DFT results

rev-vdW-DF2 run on dissociation of adsorbed CH₃OH to adsorbed CH₃ and OH on the Mo(110) surface with CH₂CHCH₂ preadsorbed at a coverage of 2.7 nm⁻², lateral cell area: 1.12 nm² (remark: this method missed its lab check on clean surfaces' barriers; any barrier to entering the layer is left out; only an estimate, as no saddle converged) finished: energy of the transition state relative to the gas-phase reactant = 0.26 eV
RPBE//rev-vdW-DF2 run on reaction Rh(hfac)(CO)2* → Rh(CO)2* + hfac* on Rh(111) precovered with 15.9 Zn per nm², 1.57 nm² cell, hfac: hexafluoroacetylacetonate finished: energy of the transition state relative to the gas-phase reactant = 1.83 eV, energy of the transition state less that on the clean surface, both relative to the gas = 1.35 eV
r2SCAN+rVV10//rev-vdW-DF2 run on splitting of an adsorbed O₂ molecule into 2 O adatoms on O-precovered Ir(211), initial O coverage 9.1 nm⁻², lateral cell area: 1.09 nm² (remark: the same calculation in rev-vdW-DF2 missed its lab check on clean surfaces' barriers; the layer has a lower arrangement that the search missed; the layer rearranges into a higher form than its reference, and a lower one may exist; the search may have missed a lower arrangement of the layer; any barrier to entering the layer is left out) finished: energy of the transition state relative to the gas-phase reactant = -0.88 eV
rev-vdW-DF2 run on dissociation of adsorbed (CH₃)₂NNH₂ to adsorbed N(CH₃)₂ and NH₂ on the Ru(0001) surface with PF₃ preadsorbed at a coverage of 2.9 nm⁻², lateral cell area: 1.02 nm² (remark: this method missed its lab check on clean surfaces' barriers; any barrier to entering the layer is left out) finished: energy of the transition state relative to the gas-phase reactant = -1.67 eV